optB88-vdW//rev-vdW-DF2 run on Rh(MeCp)(chd) adsorbed on Rh(111), chd: 1,3-cyclohexadiene (remark: the same calculation in rev-vdW-DF2 missed its lab check on binding energies) finished: harmonic free energy of adsorption at 10 Pa (200 °C) = -0.08 eV, harmonic free energy of adsorption at 10 Pa (300 °C) = 0.19 eV, harmonic free energy of adsorption at 10 Pa (400 °C) = 0.45 eV
PBEsol (partly with r2SCAN force constants) + T-matrix and Boltzmann transport run on wurtzite zinc oxide in P6₃mc, Sn substituting for Zn, +2 charge state, 1 × 10²⁰ defects per cm³, excluding scattering by free carriers, isotropic average (remark: the same calculation in r2SCAN missed its lab check on dopants that give free carriers; the defect's scattering is probably a little low; the change in the bonds probably reaches beyond the atoms calculated) finished: lattice thermal conductivity at 300 K (with only the defect's force-constant change) = 35.5 W/(m K)
PBE0-D3(BJ)//ωB97X-D3(BJ) run on vapor-phase elimination of atomic F from AlHF to give AlH (remark: not checked against measurements) finished: bond dissociation energy at 0 K = 5.26 eV
LAK on r2SCAN geometries run on amorphous InGaZnO4 (cooled at 3 K/ps), O atom (bonded to 1 In and 3 Zn at 1.90 to 2.17 Å), defect-free, quenched sample 4 (remark: such values missed their lab check; a learned potential made the glass) finished: quadrupole coupling C_Q of ¹⁷O = -1.01 MHz
r2SCAN+rVV10//rev-vdW-DF2 run on Hf/N-terminated HfN(100) with adsorbed Hf(NH)I₂ (remark: the same calculation in rev-vdW-DF2 missed its lab check; the program warned about an electronic state) finished: formation energy (against Hf(s), HI(g), NH3(g) and H2(g)) = -6.70 eV
r2SCAN+rVV10 run on Si(110) with H termination away from the reaction site, reaction SiH2Cl2(g) → SiH2Cl* + Cl* (dissociative adsorption) at two top atoms that surface each other across a trough (bare Si and bare Si), A = 1.25 nm² per surface cell (remark: not checked against measurements) finished: adsorption energy before reaction (negative if bound) = -0.30 eV, reaction energy (from the separated reactants to the product) = -2.32 eV
ωB97M-V//ωB97X-D3(BJ) run on gaseous C2H7Si2 (SMILES [CH]1[SiH2]C[SiH2]1) (remark: not checked against measurements) finished: adiabatic electron affinity = 1.80 eV
ωB97M-V//ωB97X-D3(BJ) run on gaseous RuCl, name: ruthenium monochloride (remark: not checked against measurements; unsure, as CCSD(T) disagrees; includes a large, rough spin-orbit shift; not a one-electron transition, so may not be a spectrum's first strong band) finished: vertical electron affinity = 1.16 eV
r2SCAN-D4/SMD//B3LYP-D4 run on aqueous cleavage of the Si-As bond of Si(OH)3-AsH2 (a cluster model of arsenic-doped silicon) by OH⁻, 3 additional explicit H₂O, etchant at 1 mol L⁻¹, associative reaction path (remark: this method missed its lab check; the change with temperature is unreliable) finished: log10 of the Eyring rate per bond in s⁻¹ (80 °C, 1 mol/L of etchant) = 4.0
PBEsol on r2SCAN geometries run on tungsten (W) in Im-3m, molybdenum on the tungsten sublattice at the γus configuration for (112) slip by 1/2[11-1] (remark: not checked against measurements) finished: segregation energy (on the site nearest the fault plane, negative if bound) = -0.064 eV
r2SCAN meta-GGA run on aluminum antimonide (AlSb) in F-43m, (111) intrinsic stacking fault finished: fault energy = 29.4 mJ/m², fault energy before relaxation = 30.3 mJ/m²
scalar-relativistic LDA run on single gas-phase pair of neutral Br and Nb atoms, lowest-energy state found, classical scattering from the repulsive branch, as a function of c.m. collision energy (remark: not checked against measurements) finished: momentum-transfer cross section (at 100 eV) = 4.70 Å², momentum-transfer cross section (at 300 eV) = 2.93 Å², momentum-transfer cross section (at 1000 eV) = 1.54 Å², momentum-transfer cross section (at 3000 eV) = 0.819 Å²